Computed values

Compound & Symmetry & System & Method & Core-level-to-VBM binding energy difference [eV] & Shift in binding energy [eV] & Core-level shift in the initial-state approximation [eV] & Final-state contribution to the CLS [eV] \\
\hline
Nb$_{2}$Sr$_{2}$O$_{7}$ & Cmc2$_{1}$ & O 1s level, reference: IrO2, in space group 136 & r²SCAN & 527.78 & -2.22 & -3.56 & 1.34 \\
MgSmRbS$_{3}$ & P2$_{1}$/m & S 2p level, reference: 2H-TaS2, in space group 194 & r²SCAN & 160.02 & -0.79 & -1.85 & 1.06 \\